Calculated properties

Formula	Symmetry	System	Functional	Computed bandgap energy [eV]
Mg2SSe	I-42d	(110) surface, 10.2 Å film	HISS	4.32